First-principles data

Task: estimate the transition-state theory on HSE06-D3(BJ)//r2SCAN+rVV10 result for the reaction H* + H* → H2(g) (recombinative desorption) at neighbouring atoms of two dimers in one row (Si-H and Si-H) on H-covered Si(001)-2×1, with one P atom as the first atom's partner in its dimer (no H on P, 2.36 nm² cell) (remark: r2SCAN+rVV10 missed its lab check on barriers).
Answer: base-10 logarithm of the barrier-crossing rate constant in s⁻¹ at 400 °C -2.9, base-10 logarithm of the barrier-crossing rate constant in s⁻¹ at 600 °C 1.1, base-10 logarithm of the barrier-crossing rate constant in s⁻¹ at 800 °C 3.5 and base-10 logarithm of the barrier-crossing rate constant in s⁻¹ at 1000 °C 5.3

Q: What does transition-state theory on optB88-vdW//r2SCAN+rVV10 give for tricarbonyl(trimethylenemethane)ruthenium adsorbed on a full inhibitor layer of benzenethiol (bound by PhSH → C6H5S* + ½ H2; 2.8 per nm²) on bare TiN(100) (1.78 nm² cell) (remark: not checked against measurements; its electronic state is in doubt; with estimated vibrations)?
A: The log10[k_des,mol (s⁻¹)] at 150 °C is 11.0 and the log10[k_des,mol (s⁻¹)] at 250 °C is 12.3.

Task: estimate the scalar-relativistic r2SCAN result for an isolated Al⁰–Tl⁰ atom pair (lowest-energy electronic state found).
Answer: energy separation of the two lowest-lying electronic configurations found at an internuclear distance of 2.2 Å 0.84 eV and energy separation of the two lowest-lying electronic configurations found at an internuclear distance of 2.4 Å 0.42 eV

Task: estimate the r2SCAN+rVV10 result for SiMe3(OMe) adsorbed on bare W(110) (coverage 0.88 × 10¹⁴ cm⁻², molecular state).
Answer: deformation energy of the surface 0.12 eV, ΔE_def of the adsorbate 0.21 eV, E_int between the deformed adsorbate and surface -1.39 eV and ΔE_c,nl on adsorption (nonlocal dispersion term) -0.58 eV